First-principles data

Compound, Space group, System, experiment, Method, Result
monoclinic Cu1 Ge2 P3, No. 9, -, Cu1 Ge2 P3 (phase not stated): density = 4.318 g/cm³, r²SCAN, unit-cell edge length a 6.535 angstrom; lattice constant b 11.35 angstrom; unit-cell parameter c 6.551 angstrom; mass density 4.369 g/cm3; mean nearest-neighbour distance 2.268 angstrom; cell angle beta (conventional cell) 109.2 degrees
inverse perovskite Ca3SnO, -, "point defect Sb_Sn, site fraction 1/8", -, r²SCAN, unit-cell edge length a 4.813 angstrom; average distance from the dopant site to its 12 nearest neighbors 3.431 angstrom; relative change in volume per atom -0.323 %
Mg6Cd15SbTe20, Cm, -, -, r²SCAN, unit-cell edge length a 7.987 angstrom; lattice constant b 13.84 angstrom; unit-cell parameter c 26.57 angstrom
monoclinic Ge1 Sb1 Te3, No. 11, -, -, r2SCAN+rVV10, unit-cell edge length a 7.090 angstrom; lattice constant b 4.103 angstrom; unit-cell parameter c 10.64 angstrom; mass density 6.356 g/cm3; mean nearest-neighbour distance 2.871 angstrom; cell angle beta (conventional cell) 103.0 degrees